Q: What does r²SCAN give for Ba7Al(BO3)6 (R-3)?
A: The average phonon frequency is 436 cm⁻¹, the Debye characteristic temperature from the first moment of the phonon spectrum is 837 K, the width of the widest forbidden frequency range between phonon bands is 233 cm⁻¹, the ZPE is 81.2 meV per atom and the constant-volume specific heat capacity at 298 K is 0.417 kJ/(kg K).

Task: estimate the r2SCAN+U result for LaMnO4 (P2_1/c).
Answer: mean vibrational wavenumber of the La sublattice 121 cm⁻¹, mean vibrational wavenumber of the Mn sublattice 367 cm⁻¹ and mean vibrational wavenumber of the O sublattice 409 cm⁻¹